DFT results

Within HSE06 hybrid DFT, Ba2MgBr6 (P21/c) is found to have a theoretical minimum direct band gap of 5.71 eV.